| Crystal | System | Theory | Remark | Result |
|---|---|---|---|---|
| SiO2(101) (α-cristobalite, 4.9 single silanols/nm²) | band of the O-H stretch of weakly hydrogen-bonded OH bonded to Si (one mode per cell) at the reacting site before the step Hf-O-H* + SiMe3(NMe2) → Hf-O-SiMe3* + HNMe2 (earlier: HfCl4 binds at O-H and loses Cl as HCl, then H2O replaces the grafted group's Cl with OH, releasing HCl (three times)), cell area 1.6 nm² | GGA-PBEsol | not checked against measurements; rough, from few k-points | infrared intensity (per cell, summed over both in-plane directions) 520 km/mol |
| uncovered (0001) face of ruthenium | band of the antisymmetric Ru-N stretch of N bonded to C and three Ru (2 modes per cell) at the reacting site after the step NMe2* → NMe* + CH3* (earlier: NMe2 is adsorbed alone), cell area 1.0 nm² | GGA-PBEsol | not checked against measurements; the product may have lower forms | infrared intensity (per cell, field normal to the surface) 0.0 km/mol |
| Si(111) slab with H atoms on the remaining surface sites | band of the Si-H stretch of SiH bonded to three Si (2 modes per cell) beside the reacting site before the step SiHCl3(g) → SiHCl2* + Cl* (at two neighbouring top atoms (bare Si and bare Si)), cell area 1.2 nm² | GGA-PBEsol | not checked against measurements | infrared intensity (per cell, field normal to the surface) 20 km/mol |
| (10-10) surface of AlN with one NH2 group bonded to each outermost aluminum and one hydrogen atom to each outermost nitrogen | band of the N-H stretch of NH bonded to three Al (one mode per cell) at the reacting site after the step N-H* + N-Hf(NH2)3* → (N)2Hf(NH2)2* + NH3 (earlier: HfCl4 binds at N-H and loses Cl as HCl, then NH3 replaces the grafted group's Cl with NH2, releasing HCl (three times)), cell area 0.9 nm² | GGA-PBEsol | not checked against measurements; the product may have lower forms | infrared intensity (per cell, field normal to the surface) 9.3 km/mol |
| hydroxyl-terminated α-Al2O3(0001) (15.3 μ-OH/nm²) | band of the O-H stretch of weakly hydrogen-bonded OH bonded to two Al (2 modes per cell) at the reacting site after the step O-H* + HfCl4 → O-HfCl3* + HCl, cell area 1.4 nm² | r2SCAN+rVV10 | not checked against measurements; the product may have lower forms | infrared intensity (per cell, field normal to the surface) 180 km/mol |
| β-Si3N4(0001) with 6.0 NH2 and 6.0 NH per nm² | band of the wag of NH2 bonded to Mo (mixed with the torsion of NH2 bonded to Mo; one mode per cell) at the reacting site after the step N-MoF5* + NH3 → N-MoF4(NH2)* + HF (earlier: MoF6 binds at N-H and loses F as HF; one surface proton had also moved), 1.5 nm² cell | GGA-PBEsol | not checked against measurements; the product may have lower forms | infrared intensity (per cell, field normal to the surface) 0.2 km/mol |